## hydroxylated α-Al$_2$O$_3$(0001) (15.3 bridging OH/nm²), Si atom (in a molecule with no bond to the surface; bonded to 2 H and 2 N) of intact adsorbed SiH2(NHtBu)2, adsorption density 0.73 nm⁻²
r2SCAN on r2SCAN+rVV10 geometries results
Bader charge of Si (ground state): 2.87 e
Bader charge of Si (with the core hole, counting its charge): 2.45 e
adsorbate's gain of Bader electrons with the core hole (which overstates the charge transfer): 0.08

## hydroxylated (001) surface of monoclinic HfO$_2$ with 7.6 bridging OH groups per nm², band of the O-H stretch of OH bonded to two Hf (4 modes per cell), cell area 1.1 nm²
HSE06-D3(BJ) results
mean length of the stretching bonds: 0.957 Å

## interstitial zinc near the interface between amorphous SiO$_2$ and amorphous InGaZnO$_4$ in model 2, 0.7 Å from interface 1 in a-SiO$_2$, bonded to 4 O for q = +2 and to 4 O for q = 0
DFT-HSE06 results
remark: one site in one model
net spin moment (charge state 0): 0.00 μB
length of the Zn atom's shortest bond, to O (charge state 0): 1.951 Å
intrinsic atomic orbital (IAO) charge of the Zn atom (charge state 0): 1.53 e

## all-amorphous Al$_2$O$_3$-on-InGa$_3$Zn$_2$O$_8$ stack, O vacancy with added NH (charge 0; 0.6 Å into the amorphous Al2O3 from the interface; nearest its centre are H at 0.5 Å, N at 0.5 Å and Al at 2.0 Å) in a stack
PBEsol on HSE06 geometries results
remark: atoms' shifts narrowly missed their lab check; one small model of the interface; includes a wider rearrangement of the stack
initial-state Al 2p binding-energy shift caused by the defect (one atom 2.0 Å from the defect's centre): -0.25 eV
initial-state Al 2p binding-energy shift caused by the defect (one atom 2.1 Å from the defect's centre, the lower in value of 2 sorts there): -0.22 eV
initial-state Al 2p binding-energy shift caused by the defect (one atom 2.1 Å from the defect's centre, the higher in value of 2 sorts there): -0.06 eV
initial-state O 1s binding-energy shift caused by the defect (one atom 2.5 Å from the defect's centre): 0.20 eV
initial-state O 1s binding-energy shift caused by the defect (one atom 2.6 Å from the defect's centre): -0.37 eV
initial-state O 1s binding-energy shift caused by the defect (one atom 2.8 Å from the defect's centre, the 3rd highest in value of 3 sorts there): -0.13 eV

## amorphous 1:4:1 indium-gallium-zinc oxide, In atom (bonded to 5 O; to 6 O without the defect; 2.35 Å from the defect) at an O vacancy (charge +2; the missing O was bonded to 1 In, 2 Ga and 1 Zn; nearest metals Ga at 1.9 Å, Zn at 2.2 Å, In at 2.3 Å, Ga at 2.4 Å and Ga at 3.5 Å)
HSE06 on r2SCAN geometries results
remark: such values missed their lab check, which had only other elements; a learned potential made the glass; includes a lasting rearrangement of the glass
quadrupole coupling C_Q of ¹¹⁵In: 98 MHz

## non-crystalline In-Ga oxide of metal composition In:Ga = 1:2, Ga atom (bonded to 4 O; to 5 O without the defect; 2.70 Å from the defect) at an O vacancy holding two H (charge +2; as one H on metal and a hydroxyl; the missing O was bonded to 2 In and 1 Ga; nearest metals Ga at 1.9 Å, In at 2.3 Å, In at 2.4 Å, In at 3.4 Å and Ga at 3.5 Å)
HSE06 on r2SCAN geometries results
remark: such values missed their lab check; a learned potential made the glass; includes a lasting rearrangement of the glass; the sign means little, as η is near 1
quadrupole coupling C_Q of ⁷¹Ga: -29.6 MHz

## magnesium oxide (MgO), substitutional Re impurity at the Mg site, spin magnetic moments of 1 and 2 μB in charge states +4 and +3, respectively
HISS results
remark: an unsure charge correction; this method missed its lab check
transition level above valence band (+4/+3): 0.61 eV
transition level below conduction band (+4/+3): 7.20 eV

## beta-Si$_3$N$_4$, substitutional Re impurity at the Si site, charge +1, spin 1, about Cs symmetry, nucleus: Si with 4 N at 1.72 to 1.74 Å, 3.09 Å from the atom with the most spin, mean of 2 alike
r2SCAN on HSE06 geometries results
remark: the isotropic part lacks core polarization
isotropic ²⁹Si hyperfine coupling a: -12.1 MHz
axial ²⁹Si hyperfine coupling b (A∥ = a + 2b): -0.85 MHz

## activated complex in the gas-phase protolytic reaction between SiH$_3$N(CH$_3$)$_2$ and PH$_3$ that yields CH$_3$N(CH$_3$)SiH$_2$PH$_2$ and H$_2$, reaction path with 2S+1 = 1
ωB97X-D3(BJ) results
Si-H distance (breaking bond): 1.67 Å
Si-H Mayer bond order (breaking bond): 0.50
H-P distance (breaking bond): 1.79 Å
H-P Mayer bond order (breaking bond): 0.39
Si-P distance (forming bond): 2.45 Å
Si-P Mayer bond order (forming bond): 0.66

## the third intermediate in the aqueous cleavage of the Ta-O bond of TaO(OH)2-OTaO(OH)2 (a cluster model of Ta2O5) by acetic acid, 3 further explicit waters, etchant at 1 mol/L, a path on which the metal first binds the new group; at this point: with the bond whole and a new group other than water on the metal
ωB97M-V/SMD//B3LYP-D4 results
Ta-O Wiberg bond order (bond to the leaving group): 0.13
intrinsic atomic orbital charge on the central Ta: 1.91 e
intrinsic atomic orbital charge on the leaving O: -0.71 e

## bulk crystalline LaCl$_3$ [P63/m], etch reaction LaCl3(s) + 3 H2O(g) → La(OH)3(g) + 3 HCl(g)
ωB97M-V//r2SCAN+rVV10 results
remark: only r2SCAN+rVV10 has a lab check's verdict
overall reaction energy per atom removed: 5.73 eV

## 2H-MoSe2 (P63/mmc) with F on 1% of the Se sites (3.2×10²⁰ cm⁻³), bulk layered crystal, periodic array of neutral dopants, at the undoped r2SCAN+rVV10 lattice, site symmetry m, no spin-orbit coupling
LAK on r2SCAN+rVV10 geometries results
remark: not checked against measurements; another form is close in energy, and other methods may prefer it
magnetic moment per dopant: 1 μB
magnetic moment on F: 0.04 μB
magnetic moment on F's neighbors: 1.01 μB

## RP Sr$_5$Ti$_4$O$_{13}$ with 2 Al substituted for Ti and 1 O vacancy in a 2-formula-unit cell, most stable configuration found, fully relaxed cell, C2 symmetry
DFT-PBEsol results
remark: not checked against measurements
lowest zone-center optical phonon (43-atom cell, no LO-TO splitting): 59 cm-1
highest zone-center optical phonon (43-atom cell, no LO-TO splitting): 840 cm-1

## HCOOH* decomposition to COOH* + H* over Ir(211) in the presence of coadsorbed ethylcyclopentadienyl (EtCp) at 1.6 nm⁻², surface cell area 1.82 nm²
harmonic transition-state theory on optB88-vdW//rev-vdW-DF2 results
remark: the same calculation in rev-vdW-DF2 missed its lab check on clean surfaces' barriers
log10 of the forward rate constant in s⁻¹ (200 °C): 9.2
log10 of the forward rate constant in s⁻¹ (300 °C): 9.8
log10 of the forward rate constant in s⁻¹ (400 °C): 10.2
log10 of the backward rate constant in s⁻¹ (300 °C, per site at unit coverages): 0.9

## 4H-SiC [P63mc], interstitial Ta, 4H polytype, charge +2, spin 1/2, about Cs symmetry, nucleus: Si with 3 C at 1.76 to 1.92 Å and 1 Ta at 2.26 Å, 2.26 Å from the atom with the most spin
DD-PBE0 on HSE06 geometries results
net spin on the atom (in its Voronoi cell): -0.010 electrons

## Ge, B-S pair (B$_{\mathrm{Ge}}$–S$_{\mathrm{Ge}}$), at the measured lattice, charge 0, spin 1/2, about Cs symmetry, nucleus: Ge with 4 Ge at 2.44 to 2.45 Å, 6.1 Å from the atom with the most spin
PBEsol on HSE06 geometries results
net spin on the atom (in its Voronoi cell): 0.021 electrons